| formula | symmetry | theory | result |
|---|---|---|---|
| ZnMnF6 (zinc manganese fluoride) | P-31c | HSE06 | calculated minimum direct energy gap 4.83 eV |
| RbCeTeCl2 | Cmcm | r2SCAN+rVV10 | calculated minimum direct energy gap 0.52 eV; calculated band gap with SOC 0.44 eV |
| Cs2Sr2SbP | P4mm | HSE06 | calculated minimum direct energy gap 1.99 eV; calculated band gap with SOC 1.86 eV; calculated E_g^dir (with SOC) 1.86 eV |
| C12H6Cl2N4O5 | P-1 | HSE06 | calculated minimum direct energy gap 3.07 eV; calculated band gap with SOC 3.04 eV |